DFT results

formula  system  functional  remark  reaction energy per molecule relative to the uncoated surface and gas-phase molecules (negative = favorable) [eV]
bare (10-10) surface of GaN  ordered monolayer of the phosphonic acid C4H11O3P (R-PO(OH)2 → RPO3H* + H*, R = butyl, H* on a surface anion), 2.43 molecules per nm², 2 per cell  optB88-vdW on rev-vdW-DF2 geometries  not checked against measurements; protons moved, so the layer isn't quite the equation's product  -5.65